Computed values

MgKCsSe2 (space group P-4m2, #115), at a pressure of 4.5 GPa / DFT-r2SCAN / CBM effective mass 0.52 m₀
ZrSiC2 (space group P3m1, #156) / PET-MAD-S 1.6 (machine-learned potential) / E_form -0.14 eV atom⁻¹
NbMo (space group Pm-3m) / MS2 / DOS near EF (about ±0.2 eV) 0.583 states/eV per atom / Fermi-surface average of vF 8.409 10⁵ m/s / intraband plasma frequency ωp (isotropic average) 8.276 eV / bulk resistivity × MFP, directional mean 6.440 10⁻¹⁶ Ω m²
nickel trialuminide (space group I4/mmm, #139) / DFT-PBEsol / ρλ perpendicular to the c-axis 7.114 10⁻¹⁶ Ω m² / ρ0 × λ (∥ c) 7.617 10⁻¹⁶ Ω m²